Calculated properties

AlN, Ga_{Al}–Zn_{Al}, charge +1, spin 1, about Cs symmetry, nucleus: Al with 4 N at 1.87 to 1.90 Å, 3.75 Å from the atom with the most spin, mean of 2 alike by r2SCAN on HSE06 geometries => ²⁷Al quadrupolar coupling constant 3.18 MHz, integrated spin magnetization in the atom's Voronoi volume -0.001 electrons
alpha-Al2O3 (R-3c), Mg on Al's site next to Y on Al's site, charge 0, spin 1/2, about C1 symmetry, nucleus: Al with 6 O at 1.85 to 1.96 Å, 1.96 Å from the atom with the most spin by HSE06 => ²⁷Al quadrupolar coupling constant 5.11 MHz, quadrupole asymmetry parameter 0.57, integrated spin magnetization in the atom's Voronoi volume 0.001 electrons, atomic s spin population ρ_s (PAW sphere) -0.001 electrons, N_d↑ − N_d↓ in the atom's PAW sphere 0.001 electrons